First-principles data

We ran PET-OMAD-S (machine-learned potential) on MgTl2SiTe4 (space group I-42m) and found that its bulk elastic modulus is 23 GPa.
When Sn2 Sr3 Zn2 (space group No. 71) is calculated with r2SCAN, the density of states within about 0.2 eV of the Fermi energy is 0.407 states/eV per atom.
We ran PET-MAD-S 1.6 (machine-learned potential) on Ag5 Al2 (110) (space group No. 139) (6.5 Å thin film) and found that its surface energy γ is 1.0 J/m².
When Rh incorporated on the Ta sublattice in orthorhombic lanthanum tantalate (12.5% Rh substitution) is calculated with HSE06, the calculated largest Eg near the Fermi energy is 2.139 eV, the calculated HOMO-LUMO energy gap ΔEHL is 2.139 eV, the total spin moment per cell is 2 Bohr magnetons and the highest spin magnetic moment among all atomic sites is 0.940 Bohr magnetons.
When a neutral Al-on-Cu antisite in AgCuAl6 (space group Fm-3m) (32-atom cell) is calculated with r2SCAN, the average outward relaxation of the first-neighbor shell around the defect is 0.044 Å and the displacement d_max of the most displaced host atom is 0.044 Å.
When K1 La1 O6 Ti2 (space group No. 123) is calculated with r2SCAN, the unit-cell edge length a is 3.906 Å and the lattice parameter c is 7.839 Å.
We ran LDA on a neutral K monovacancy (11-fold site) in As4 K7 Nb1 (space group No. 31) (24 atoms/cell) and found that its total spin moment per cell is 0.912 Bohr magnetons and its highest spin magnetic moment among all atomic sites is 0.054 Bohr magnetons.
When Al2 Ga1 V5 (100) (space group No. 139) (3.7 Å thin film) is calculated with HISS, the density of states within about 0.2 eV of the Fermi energy is 0.627 states/eV per atom.
We ran PBEsol on a neutral Mg monovacancy in Mg1 Ni1 Ti1 (space group No. 129) (24 atoms per supercell, pure elements as reference) and found that its E_form is 1.6 eV.
We ran PBEsol on Rh1 S4 Ti2 (110) (space group No. 12) (9.7 Å thin film) and found that its vacuum work function is 5.0 eV.
When a neutral Hf monovacancy (site 5 of 5) in C7 Hf5 Nb1 Ti1 (space group No. 8) (42 atoms per supercell, pure elements as reference) is calculated with PET-MAD-S 1.6 (machine-learned potential), the E_form is 9.3 eV.
We ran rigid-ion Morse (force field) on TiGe2O6 (space group C222) and found that its volume is 18 Å3/atom.
We ran SCAN+rVV10 on a (100)-oriented film of Al4 Co1 Cu2 (thickness: approx. 12 Å, indexing: ordered cell, substitution: Sn for outermost Al) and found that its density of states within about 0.2 eV of the Fermi energy is 0.471 states/eV per atom.
When Ga2AlAs2P (space group F222) is calculated with PBEsol, the volumetric mass density is 5.486 g/cm^3, the average nearest-neighbor distance ⟨dNN⟩ is 2.548 Å, the unit-cell edge length a is 2.823 Å, the cell parameter along the b axis is 7.032 Å, the lattice parameter c is 21.18 Å and the As–neighbour distance averaged over the 6 closest atoms is 2.690 Å.
When Co4 Ga2 Nb1 Ta1 (space group No. 123) is calculated with PBEsol, the calculated VBM–CBM gap is 0.0 eV.
We ran optB88-vdW on a neutral Cu-on-Ca antisite defect (next to 6 Au and 2 Cu) in Au5 Ca6 Cu1 (space group No. 12) (36 atoms per supercell, pure elements as reference) (remark: doubtful: it includes the strain energy of another functional's geometry) and found that its E_form is 1.6 eV.
We ran PBEsol on a neutral C interstitial in Ti8GaC4 (space group I4/m) (26-atom cell) and found that its density of states within about 0.4 eV of the Fermi energy is 0.546 states/eV per atom.
We ran LDA on Sb incorporated on the Bi sublattice in Bi1 Ni2 Sc4 Zr1 (space group No. 69) (substituted fraction x = 1/4) and found that its density of states within about 0.4 eV of the Fermi energy is 1.124 states/eV per atom.
We ran r2SCAN+rVV10 on As2 Hf1 Ni1 (001) (space group No. 62) (19.4 Å thin film) and found that its vacuum work function is 4.9 eV.
When O4 V1 W1 (100) (space group No. 113) (9.4 Å thin film) is calculated with r2SCAN, the surface energy γ is 1.3 J/m².
When Al2 Ni1 Pd3 Zr2 (11-20) (space group No. 156) (6.3 Å thin film) is calculated with PBEsol, the calculated VBM–CBM gap is 0.0 eV.
When Bi incorporated on the Sn sublattice (site 1 of 2) in Ge1 Mg1 O6 Sn2 (space group No. 146) (substituted fraction x = 1/8) is calculated with r2SCAN, the unit-cell edge length a is 5.471 Å, the lattice parameter c is 14.44 Å, the average distance from the impurity site to the 6 nearest atoms is 2.366 Å and the change in cell volume per atom is 1.787 %.
We ran rVV10 on Cl incorporated on the Se sublattice (site 5 of 6) in Al1 Ga7 Se6 Te2 (space group No. 156) (substituted fraction x = 1/18) (remark: doubtful) and found that its total spin moment per cell is 0.208 Bohr magnetons and its highest spin magnetic moment among all atomic sites is 0.015 Bohr magnetons.
We ran HSE06 on Mg5 S1 Se1 Te3 (space group No. 8) and found that its Se–neighbour distance averaged over the 4 closest atoms is 2.595 Å and its Te–neighbour distance averaged over the 4 closest atoms is 2.776 Å.